isolated Cu adatom on one Ir layer pseudomorphic with Rh(111); DFT (PBEsol) (remark: the added element's arrangement is assumed); dTS(ad–Ir), shortest, lowest-barrier hop 2.41 Å; transition-state height above the clean surface's topmost atom, for the lowest-barrier hop 1.97 Å; Bader partial charge at the lowest-barrier hop's transition state 0.29 e; adatom local spin magnetic moment, magnitude, by Hirshfeld analysis at the saddle of the minimum-barrier hop 0.00 μ_B
single Ir adatom on the Ir_0.75Pt_0.25 surface alloy on Ir(111) (alloyed in the top layer only); r2SCAN+rVV10 (remark: the added element's arrangement is assumed); dTS(ad–Ir), shortest, lowest-barrier hop 2.36 Å; transition-state height above the clean surface's topmost atom, for the lowest-barrier hop 1.88 Å; Bader partial charge at the lowest-barrier hop's transition state 0.00 e; adatom local spin magnetic moment, magnitude, by Hirshfeld analysis at the saddle of the minimum-barrier hop 1.34 μ_B
one Ir atom adsorbed on two epitaxial Ir monolayers constrained to the in-plane lattice of their Ru(0001) substrate; r2SCAN+rVV10 (remark: the added element's arrangement is assumed); nearest Ir neighbor distance at the minimum-energy binding site 2.43 Å; elevation above the unadsorbed surface's outermost atom at the energetically lowest site 1.83 Å; Bader charge q in the most favorable site -0.04 e; adatom local spin magnetic moment, magnitude, by Hirshfeld analysis at the energetically most favourable site 0.73 μ_B; relative energy of the hcp site with respect to the fcc site -0.112 eV